{"compound": "InGa3S6", "space_group": "P1, no. 1", "method": "GGA-PBEsol", "hole effective mass m_h* harmonically averaged over directions [mₑ]": 0.756, "median optical transition energy E_med [eV]": 5.550}
{"compound": "Cr2Rh9Co", "space_group": "P4/mmm", "system": "Ni substituting for Co, 1 in 4", "method": "r²SCAN", "remark": "doubtful", "substitution energy [eV]": -0.22}
{"compound": "Ga3Al2As3Sb2", "space_group": "Cm", "method": "HSE", "computed largest energy gap near the Fermi level [eV]": 1.408, "computed energy gap between occupied and unoccupied states [eV]": 1.408}
{"compound": "Rb2MnCl5Br", "space_group": "I4mm, no. 107", "system": "Va(Mn) (q = 0) center, 36-atom cell", "method": "SCAN+rVV10", "net spin magnetisation per cell [Bohr magnetons]": 9, "maximum site-projected spin moment [Bohr magnetons]": 3.035}
{"compound": "Cr2GaSe4", "space_group": "Fd-3m, no. 227", "system": "Se(i) (q = 0) center, 28-atom cell", "method": "HISS", "net spin magnetisation per cell [Bohr magnetons]": 26.91, "maximum site-projected spin moment [Bohr magnetons]": 3.564}
{"compound": "BaMg3Ga2", "space_group": "P-1, no. 2", "system": "Va(Ba) (q = 0) center, 36-atom cell", "method": "SCAN+rVV10", "average DOS within approximately ±0.4 eV of the Fermi level [states/eV per atom]": 0.491}
{"compound": "WMoCu2Al8", "space_group": "P312, no. 149", "method": "vdW-DF3-opt1", "average DOS within approximately ±0.4 eV of the Fermi level [states/eV per atom]": 0.577}
{"compound": "W4MoO12", "space_group": "I4/mmm", "system": "neutral O interstitial, 34-atom cell", "method": "GGA-PBEsol", "average DOS within approximately ±0.4 eV of the Fermi level [states/eV per atom]": 0.350, "spin polarization near E_F [%]": -9.35, "maximum site-projected spin moment [Bohr magnetons]": 0.913}
{"compound": "ScZr8", "space_group": "P6/mmm, no. 191", "method": "LDA", "average DOS within approximately ±0.2 eV of the Fermi level [states/eV per atom]": 0.759}
{"compound": "Cu2ZnAl2", "space_group": "Pmmn, no. 59", "method": "SevenNet-l3i5 (machine-learned potential)", "formation energy per atom [eV atom⁻¹]": -0.17}
{"compound": "V3Mo2Sn", "space_group": "Cmmm, no. 65", "method": "mBEEF", "average DOS within approximately ±0.4 eV of the Fermi level [states/eV per atom]": 0.855}
{"compound": "Mg4Pd3In", "space_group": "P4/mmm, no. 123", "method": "PET-OMat-S (machine-learned potential)", "remark": "doubtful: it relaxed to a cell whose proportions differ from the given one's by over 8%", "incompressibility [GPa]": 76}
{"compound": "BaRhPdSb2", "space_group": "P4/nmm, no. 129", "method": "PBEsol+DMFT", "largest persistent d-electron local moment in the paramagnet [Bohr magnetons]": 0.045, "largest instantaneous d-shell magnetic moment [Bohr magnetons]": 1.122, "quasiparticle mass renormalization": 1.047}
{"compound": "ScBiTe3", "space_group": "R3m", "method": "rVV10", "remark": "without LO-TO splitting", "highest phonon wavenumber at q = 0 (without LO–TO splitting) [cm^-1]": 215}
{"compound": "CaPtIn5", "space_group": "P4/mmm, no. 123", "system": "Fe(Pt) center, 1 in 4", "method": "GGA-PBEsol", "substitution energy [eV]": 1.90}
{"compound": "Ga3NPAs", "space_group": "Imm2, no. 44", "system": "(100) surface, 5.5 Å film", "method": "HSE", "mean distance to the closest neighbouring atom [Å]": 2.164, "slab thickness between the outermost nuclei [Å]": 4.527, "smallest interatomic separation [Å]": 1.941}
{"compound": "HfTiN2", "space_group": "I41/amd", "system": "neutral N vacancy, 32-atom cell, from the pure elements", "method": "revTPSS", "remark": "doubtful: it includes the strain energy of another functional's geometry", "E_form [eV]": 3.19}
{"compound": "Au5Ag2In3", "space_group": "C2/c, no. 15", "system": "(001) surface, 10.3 Å film", "method": "HISS", "computed energy band gap [eV]": 0.00}
{"compound": "RbSiH3", "space_group": "P21/m", "system": "(001) surface, 13.2 Å film", "method": "HSE", "computed direct band gap [eV]": 3.054}
{"compound": "K4V2O7", "space_group": "C2/m", "system": "Se substituting for O (site 1 of 3), 3.57% Se", "method": "HISS", "computed largest energy gap near the Fermi level [eV]": 4.655, "computed energy gap between occupied and unoccupied states [eV]": 4.655}
{"compound": "CaCdFe2Ge4O12", "space_group": "C2", "method": "PET-OMat-S (machine-learned potential)", "V/N [Å3/atom]": 12.7}
{"compound": "Ru4IrNiAl4", "space_group": "P4mm, no. 99", "system": "Va(Ir) (q = 0) center, 40-atom cell", "method": "GGA-PBEsol", "average DOS within approximately ±0.4 eV of the Fermi level [states/eV per atom]": 0.797}
{"compound": "YScN2", "space_group": "C2/m, no. 12", "method": "DD-RSH-CAM", "computed largest energy gap near the Fermi level [eV]": 1.107, "computed energy gap between occupied and unoccupied states [eV]": 1.107}
{"compound": "Mn2AsSb", "space_group": "P-6m2", "method": "HSE", "remark": "doubtful: it includes the strain energy of another functional's geometry", "formation energy per atom [eV atom⁻¹]": -0.28}